Q: What does HSE06+D3 give for PtHgCl6 (C2/m)?
A: The calculated band gap is 2.57 eV.

Q: What does DD-r2SCANH+SOC give for NbTaAg2Cs4Se8 (F222)?
A: The calculated band gap is 3.36 eV.

Q: What does ωB97X give for InAuS2 (R-3m)?
A: The calculated band gap is 6.30 eV.

Task: estimate the DFT-PBEsol result for Ti3Nb2Cu (P4/mmm).
Answer: calculated band gap 0.00 eV

Task: estimate the r2SCAN+D3(BJ)-ATM result for Ir2P2TeS (P21).
Answer: calculated band gap 1.24 eV

Q: What does DFT-HSE06 give for MoNb7W4 (I4/mmm) (on the lattice of Ta4Nb7Mo)?
A: The calculated band gap is 0.00 eV.

Task: estimate the evGW0@r2SCAN result for Al4SnAs2Se (I-42m).
Answer: calculated band gap 1.51 eV

Q: What does MS-B86bl give for beta-Al2TiO5 (Cmcm)?
A: The calculated band gap is 3.42 eV.

Task: estimate the HSEsol result for ordered Ga0.5Al0.5Bi (I-42d).
Answer: calculated band gap 0.00 eV

Task: estimate the LAK result for ZnBeS2 (P-4m2) (+1.5% uniaxial strain along [001]).
Answer: calculated band gap 3.93 eV

Task: estimate the DFT-HSE06 result for Y2O2Se (P-3m1).
Answer: calculated band gap 3.22 eV

Q: What does DFT-HSE06 give for InAg2BS4 (I-4) (+1% biaxial strain in the (001) plane)?
A: The calculated band gap is 2.17 eV.

Q: What does M06-SX give for RbKZn2As2 (P-3m1)?
A: The calculated band gap is 1.00 eV.

Task: estimate the DD-RSH-CAM result for GaVO4 (Fd-3m).
Answer: calculated band gap 5.95 eV

Q: What does DFT-PBEsol give for Ga3InPSbAs2 (Pmm2) (remark: doubtful: the gap is so narrow that the bands may be crossed or inverted)?
A: The calculated band gap is 0.10 eV.

Task: estimate the AM05 result for ordered Ti2In0.5Ga0.5 (C2/m).
Answer: calculated band gap 0.00 eV

Task: estimate the DFT-r2SCAN result for Sn2Ge3SiN8 (R3m) (-1.5% uniaxial strain along [0001]).
Answer: calculated band gap 2.15 eV

Q: What does DFT-HSE06 give for ordered AlAs0.5Sb0.5 (P-4m2) (-0.5% uniaxial strain along [110])?
A: The calculated band gap is 1.34 eV.

Task: estimate the M06-2X result for Be2Li2PAs (P4mm).
Answer: calculated band gap 3.60 eV

Task: estimate the DFT-HSE06 result for 2H-NiBaO3 (P63/mmc).
Answer: calculated band gap 3.17 eV

Task: estimate the DFT-PBEsol result for KAgO2 (Cmcm).
Answer: calculated band gap 1.08 eV

Task: estimate the DFT (LDA) result for CdRh5 (P4/mmm).
Answer: calculated band gap 0.00 eV

Q: What does DFT-HSE06 give for MgZnSn2As4 (I-4)?
A: The calculated band gap is 0.91 eV.

Task: estimate the RS-DDH result for MgNa2BrClI2 (Immm).
Answer: calculated band gap 5.30 eV